RPBE predicts that Ru/Au(111) (single adatom, B step, triangular microfacet) (remark: the same calculation in r2SCAN+rVV10 missed its lab check on metal adatoms; a lower site may have been missed; the adatom is metastable, as it's lower once it enters or rearranges the surface) has an adatom adsorption energy at the lower step edge, referenced to the isolated atom (negative if bound) of -3.322 eV.